{"compound": "RbBiCr₄O₁₄", "space_group": "P2₁/c", "system": "Ba substituting for Rb (BaRb)", "method": "r²SCAN with HSE06 band edges", "remark": "further charges may be stable", "unpaired electrons (charge +1)": 0.00, "unpaired electrons (charge 0)": 1}
{"compound": "Ag₂HgGeTe₃S(0 1 0) surface", "space_group": "Cm", "system": "Te-terminated, with Ag beneath", "method": "r²SCAN+rVV10", "outer atoms move out from slab middle (Te) [Å]": 0.14}
{"compound": "ordered In0.125Al0.875N", "space_group": "Cm, #8", "system": "dysprosium-on-indium substitution, in equilibrium with the host's decomposition products", "method": "r²SCAN with HSE06 band edges", "formation energy with Fermi level at valence band top (charge +1) [eV]": 1.00, "formation energy with Fermi level at valence band top (charge 0) [eV]": 1.60}
{"compound": "CaSe₂O₅ (calcium diselenite)", "space_group": "Pbca", "system": "Ca vacancy (VCa), under the most favorable growth conditions for the defect", "method": "r²SCAN with HSE06 band edges", "formation energy with Fermi level in mid gap [eV]": 1.41}
{"compound": "Ni₂CoBr₆", "space_group": "C2/m", "method": "r²SCAN+U+rVV10", "exfoliation energy [meV/Å²]": 14.2, "exfoliation energy [meV/atom]": 56, "layer ionisation energy [eV]": 6.99, "layer electron affinity [eV]": 4.49}
{"compound": "Au2(SeO3)2(SeO4)", "space_group": "Cmc21", "system": "interstitial Au", "method": "r²SCAN+rVV10 with HSE06 band edges", "remark": "further charges may be stable", "zero phonon line (electron capture at charge +2) [eV]": 2.06, "relaxation energy (electron capture at charge +2) [eV]": 0.40, "mean phonon energy (electron capture at charge +2) [meV]": 49, "classical barrier to nonradiative capture (electron capture at charge +2) [eV]": 1.74, "emission peak if radiative (electron capture at charge +2) [eV]": 1.66, "emission width at 300 K (electron capture at charge +2) [eV]": 0.38}
{"compound": "Hf₃N₄ (hafnium(IV) nitride)", "space_group": "C2/m", "system": "C substituting for N (CN), 4i site at (0.38, 0, 0.11), under the growth conditions most favorable for the defect", "method": "r²SCAN with HSE06 band edges", "formation energy with Fermi level at valence band top (charge +3) [eV]": 0.90, "formation energy with Fermi level at valence band top (charge +2) [eV]": 1.68, "formation energy with Fermi level at valence band top (charge -1) [eV]": 3.09}
{"compound": "orthorhombic neodymium orthoborate(0 0 1) surface", "system": "O-terminated, with Nd beneath, from the bulk band edges", "method": "r2SCAN", "remark": "4f levels left out", "ionization potential [eV]": 5.35}
{"compound": "BaAg₅(101̄1) surface", "space_group": "P6/mmm", "system": "Ag-terminated, with BaAg₂ beneath", "method": "r2SCAN", "work function [eV]": 3.29}
{"compound": "CaAg₂ZrF₈(1 0 0) surface", "space_group": "I4̄", "system": "F-terminated, with F and 2 F beneath", "method": "r2SCAN", "empty surface states below conduction bottom [eV]": 0.21, "tensile surface stress averaged over directions [N/m]": 0.0}
{"compound": "chalcopyrite MgSnAs₂", "system": "Sn antisite on the As site (SnAs)", "method": "r²SCAN+rVV10 with HSE06 band edges", "transition level above valence band (+1/0) [eV]": 0.18, "transition level below conduction band (+1/0) [eV]": 1.12, "transition level above valence band (0/-1) [eV]": 0.86, "transition level below conduction band (0/-1) [eV]": 0.43}
{"compound": "Al4SbAs3", "space_group": "P-43m", "system": "interstitial H, in the growth that favours it most", "method": "r²SCAN+rVV10 with HSE06 band edges", "formation energy with Fermi level at valence band top (charge +1) [eV]": 1.18, "formation energy with Fermi level at valence band top (charge -1) [eV]": 2.45}
{"compound": "monoclinic Cr₃Te₄", "system": "Cr–Te exchange defect, charge: 0", "method": "r²SCAN+rVV10", "remark": "ends as another defect, in which an exchanged atom lies far from the site that it was given", "energy to exchange two nearby atoms [eV]": 5.10}
{"compound": "C₄H₅LiO₂(4 0 1̄) surface", "space_group": "C2/c", "system": "terminated by H (out of H₂C), with HC (out of H₂C) and LiH₂C₂O beneath", "method": "r²SCAN+rVV10", "tensile surface stress averaged over directions [N/m]": -0.1}
{"compound": "hexagonal delafossite copper scandium oxide", "system": "H interstitial defect (Hᵢ)", "method": "DD-RSH-CAM", "transition level above valence band (+1/0) [eV]": 1.87, "transition level below conduction band (+1/0) [eV]": 2.80, "transition level above valence band (0/-1) [eV]": 3.00, "transition level below conduction band (0/-1) [eV]": 1.67}
{"compound": "Tm₃Fe₄Ge₄(0 0 1) surface", "space_group": "Immm", "system": "TmGe₂-terminated, with Tm beneath", "method": "r2SCAN", "work function [eV]": 4.37}